Calculations on As lattice diffusion in face-centred cubic Rh with PBEsol (remark: the same calculation in r2SCAN missed its lab check) yield an activation energy for migration of the As–vacancy pair on Rh sites of 1.47 eV.
Calculations on an O atom (bonded to 1 In and 2 Ga; 3.08 Å from the defect) at an O vacancy holding one H (charge +1; as H on metal; the missing O was bonded to 1 In and 2 Ga; nearest metals Ga at 1.8 Å, In at 2.2 Å, Ga at 2.5 Å, Ga at 3.4 Å and Ga at 3.8 Å) in amorphous phase of In-Ga-Zn-O with 2:3:1 cation stoichiometry with HSE06 on r2SCAN geometries (remark: such values missed their lab check; a learned potential made the glass) yield a ¹⁷O quadrupolar coupling constant C_Q of 5.58 MHz.
With LAK on r2SCAN geometries, we obtain for a Zn atom (neighbours O at 1.92, 1.95 and 1.98 Å; H at 1.77 Å; nearest metal In at 2.98 Å; 1.76 Å from the defect) at an O vacancy holding one H (charge -1; as H on metal; the missing O was bonded to 4 In; nearest metals In at 1.7 Å, In at 1.8 Å, In at 2.2 Å, In at 2.4 Å and Zn at 3.2 Å) in amorphous phase of In-Ga-Zn-O with 5:1:3 cation stoichiometry (remark: such values missed their lab check; a learned potential made the glass; it may ionize in a larger cell; metals trap two of the electrons, and in HSE06 such forms are almost never as stable as charge +1) a C_Q(⁶⁷Zn) of 19.1 MHz and an asymmetry ηQ of the quadrupole coupling tensor of 0.06.
Calculations on N_i–Ge_Ga in α-gallium(III) nitride (charge +1, spin 1/2, about C1 symmetry, nucleus: N with 1 N at 1.33 Å and 2 Ga at 1.89 to 1.90 Å, part of the defect and with the most spin) with HSE06 yield a spin-up minus spin-down p occupation in the atom's PAW sphere of 0.359 electrons.
With r2SCAN+rVV10, we obtain for the etch step (*Si)2(*SiCl)SiCl + F(g) → (*Si)2SiClF + *SiCl• (F• breaking the Si-Si dimer bond) on Cl-terminated Si(100)-(2×1), one Cl per dimer atom (1.18 nm² supercell) a zero-point vibrational energy correction to the reaction energy, separated reactants to product of 0.06 eV.
With rev-vdW-DF2 on r2SCAN+rVV10 geometries, we obtain for the reaction Si-O + HBr → Si-Br + H-O of one molecule with one Si-O bond in amorphous HfSiO4 (at one 1.6 Å bond picked for a low transition state and for a low product, with the attacked Si bonded to 4 O, and the leaving O to 2 Si at an angle of 130° to the bond) (remark: barely checked against measurements; a learned potential made the glass; other bonds change too; probably about 0.2 eV too low, to judge by coupled cluster on molecules; the search is unsure in glasses with a metal; the highest of 2 saddles; the attacked bond doesn't fully break; a higher saddle may lie on the way) an energy of the activated complex relative to the free gas and the bare glass of 0.66 eV.
With ωB97M-V//ωB97X-D3(BJ), we obtain for the gas-phase ion-pair formation e⁻ + NbF5(OMe2) → NbF4(OMe2)⁺ + F⁻ + e⁻ (remark: not checked against measurements) a thermodynamic energy threshold E_thr at 0 K of 9.07 eV.
Calculations on an O atom (neighbours Ga at 1.87 Å (which has 4 O), Zn at 1.90 Å (3 O), Zn at 2.00 Å (4 O), Zn at 2.38 Å (4 O)) in amorphous phase of In-Ga-Zn-O with 1:1:2 cation stoichiometry (defect-free, melt-quenched sample 5, broadened by 1 eV, energy scale aligned to the experimental peak of ZnO) with r2SCAN with half a core hole (remark: such values missed their lab check; a learned potential made the glass) yield a photon energy at which the O K-edge absorption cross section first reaches 0.25 Mb of 532.76 eV, an E_centroid (O K-edge XAS, 528–548 eV) of 538.77 eV, an oxygen K-edge absorption peak energy (1st of 2 peaks) of 536.7 eV and an O K-edge photoabsorption peak location (no. 2 of 2) of 545.8 eV.
Calculations on migration of the C interstitial in tantalum metal (space group P42/mnm, no. 136) (fastest diffusion direction, nearly isotropic, p(CH4) = p(H2) = 1 bar, assuming a dilute solution and no compound formation) with PBEsol + harmonic transition-state theory on rescaled r2SCAN geometries and vibrations (remark: the same calculation in r2SCAN missed its lab check on diffusivities; beyond the dilute limit, so only a formal value) yield a log10 permeability in atoms/(m·s) at 100 °C of 11.4, a log10 permeability in atoms/(m·s) at 400 °C of 18.7 and a log10 permeability in atoms/(m·s) at 800 °C of 22.2.
With r2SCAN+rVV10, we obtain for a single Fe adatom on bare CoSi2(111), ending in a Si-Co-Si trilayer (remark: this method missed its lab check on metal adatoms) an adatom binding energy relative to the free atom (negative = bound) of -5.553 eV.
Calculations on the reaction AsH3(g) + Cl* → AsH2* + HCl(g) (exchange with a surface group; the two bonds swap partners) at a surface Sn atom next to Ge on Ge(001) surface with a 2×1 surface unit cell and Cl termination (2.56 nm² supercell) with RPBE//r2SCAN+rVV10 (remark: not checked against measurements) yield an energy barrier measured from the adsorbed state of 1.07 eV, an ETS relative to separated reactants of 1.46 eV, a reverse activation energy from the adsorbed products of 0.81 eV and an overall reaction barrier, maximum energy rise from any state to a subsequent state, including product desorption of 1.46 eV.
With r2SCAN+rVV10, we obtain for the etch step (*Ge)GeCl3 + H(g) → *Ge• + GeHCl3(g) (H• breaking the last Ge-Ge back bond; once the site has reacted with 2 Cl2) on (2×1)-reconstructed Si0.5Ge0.5(100) surface with each dimer atom terminated by one chlorine atom (at a site with one Ge that starts bonded to Cl at 2.17, Cl at 2.17, Cl at 2.19 and Ge at 2.57 Å, whose 2.57 Å bond breaks, 1.22 nm² cell) (remark: includes the strain of a crowded layer; may include the relief of strain in an etched pit; one random arrangement of the alloy) a ZPE contribution to the overall reaction energy (reactants and products both separated) of 0.19 eV.
Calculations on a free-standing (-111) film of 6 cation layers cut from monoclinic (P21/c) Hf0.5Zr0.5O2 (Hf and Zr in alternate planes, with 2 H2O taken up on each face, doped with 2 Gd for Hf and 1 O vacancy per 44 Å² cell, dopants in the second cation layer at the face with the higher vacuum level before doping) with LDA on r2SCAN+rVV10 geometries (remark: not checked against measurements) yield a solution energy E_sol referenced to C-type Gd2O3 and monoclinic HfO2 of 0.324 eV per Gd.
Calculations on an O atom (bonded to 2 Ga and 1 Zn; 3.60 Å from the defect) at interstitial H (charge -1; as a hydroxyl; nearest metals Zn at 2.5 Å, Zn at 2.5 Å, In at 2.7 Å, Ga at 2.7 Å and Zn at 3.2 Å) in amorphous phase of In-Ga-Zn-O with 2:1:3 cation stoichiometry with LAK on r2SCAN geometries (remark: such values missed their lab check; a learned potential made the glass; it may ionize in a larger cell; metals trap two of the electrons, and in HSE06 such forms are almost never as stable as charge +1) yield a ¹⁷O quadrupolar coupling constant C_Q of 5.34 MHz.
With rev-vdW-DF2, we obtain for Al(CH2CHCH2)(CH3)* → Al(CH2CHCH2)* + CH3* on Al-terminated Ni2Al3(10-11) (remark: the barrier may be too low, as DFT didn't follow the whole path) an Al–C distance in the transition state, breaking bond of 2.78 Å, a magnitude of the imaginary frequency at the transition state in the rigid-slab approximation of 64 cm-1 and a change in forward activation energy on including zero-point energy of -0.02 eV.
With DD-RSH-CAM, we obtain for the K_Al defect in YAl3N4 (space group Cm, no. 8) (ordered-alloy cell, site 2a, N coordination number 4, mean interatomic distance to these N atoms 1.95 Å) (remark: this charge state isn't settled) a nearest-neighbour distance dNN of K (neighbour: N), charge -2 of 2.47 Å and a magnitude of the K displacement from its lattice site for defect charge -2 of 0.09 Å.
Calculations on the reaction OH* + NH3 → NH2* + H2O (surface group's replacement) on hydroxylated β-Ga2O3(010), with 5.8 terminal OH and 5.8 bridging OH per nm² (1.37 nm² cell) with r2SCAN+rVV10 yield a ZPE contribution to the surface reaction barrier Ea, referenced to the adsorbed reactant of -0.15 eV, a zero-point energy correction to the transition-state energy relative to the separated reactants of -0.01 eV, a ZPE contribution to the adsorption energy of the precursor state before reaction of 0.14 eV and a ΔE_ZPE of the overall reaction, from separated reactants to separated products of -0.02 eV.
Calculations on gaseous TaF2Cl2 (name: dichlorodifluorotantalum) with G0W0@ωB97X-D3(BJ)//ωB97X-D3(BJ) (remark: not checked against measurements) yield a binding energy of occupied level 1, counted from the highest, with levels of like energy grouped of 8.2 eV, a binding energy of occupied level 2, counted from the highest, with levels of like energy grouped of 12.6 eV, a binding energy of occupied level 3, counted from the highest, with levels of like energy grouped of 12.7 eV, a binding energy of occupied level 4, counted from the highest, with levels of like energy grouped of 12.8 eV, a binding energy of occupied level 5, counted from the highest, with levels of like energy grouped of 13.2 eV and a binding energy of occupied level 6, counted from the highest, with levels of like energy grouped of 13.7 eV.
Calculations on the reaction 13/2 ScSi(s) + ScCp3(g) → 15/2 ScH2(s) + 13/2 SiC(s) + 17/2 C(s) with rev-vdW-DF2 (remark: this method missed its lab check, putting depositions too far uphill) yield a ΔE_elec of reaction of -8.46 eV, a reaction free energy at 200 °C with each gas at 1 bar of -7.70 eV, a reaction free energy at 300 °C with each gas at 1 bar of -7.26 eV and a reaction free energy at 400 °C with each gas at 1 bar of -6.82 eV.
With rev-vdW-DF2//r2SCAN+rVV10, we obtain for the etch step (*N)SiF3 + HCl(g) → *NH + SiClF3(g) (HCl breaking the last Si-N back bond; once the site has reacted with 2 HF) on amorphous Si3N4 with NH2 and NH surface densities of 4.3 and 4.3 nm⁻² (at the Si atom initially coordinated to three F at 1.58, 1.58 and 1.58 Å and one N at 1.67 Å, breaking the 1.67 Å bond, 1.16 nm² supercell) (remark: not checked against measurements; a proton is already shared or passed in the adsorbed state; one patch of a glass that a learned potential made; one site of one small amorphous model; the surface is metastable, as it has a lower form) a reactant adsorption energy (negative if bound) of -1.02 eV.
With r2SCAN, we obtain for Nb on Ru's site in amorphous Ru50Ta50 (mean over sites) (remark: this method missed its lab check; a learned potential made the glass; only 1 site gave a value; sites were chosen for an easy hop of the host's atom) a vacancy-assisted diffusion activation energy measured from the Ru self-diffusion value (difference of migration barriers, less the binding to the vacancy) of -0.52 eV.
With r2SCAN, we obtain for diffusion of Ti along the fcc Ir Σ5 (310)[001] symmetric tilt GB (remark: this method missed its lab check) an energy change on segregation from the lowest-energy site in bulk Ir (negative if energetically favourable) of -0.24 eV.
With r2SCAN ΔSCF, we obtain for As on B's site next to a vacancy of B in cubic BAs (space group F-43m) (charge -1, atom: As with 3 B at 2.07 Å, 2.0 Å from the defect) (remark: such values missed their lab check; one k-point can split like atoms by about 0.3 eV) a binding-energy shift of the As 3d photoemission peak from its position in the defect-free material of -1.77 eV, an initial-state As 3d binding-energy shift with respect to the pristine crystal of -1.73 eV and a core-hole screening component of the arsenic 3d XPS chemical shift vs. the defect-free crystal of -0.04 eV.
With HSE06 on r2SCAN geometries, we obtain for an O atom (bonded to 3 Ga; 2.83 Å from the defect) at an O vacancy (charge +2; the missing O was bonded to 3 Ga; nearest metals Ga at 1.8 Å, Ga at 1.9 Å, Ga at 3.3 Å, Ga at 3.5 Å and Ga at 3.6 Å) in amorphous In-Ga oxide (In:Ga = 1:5) (remark: such values missed their lab check; a learned potential made the glass; includes a lasting rearrangement of the glass) a ¹⁷O quadrupolar coupling constant C_Q of 5.00 MHz.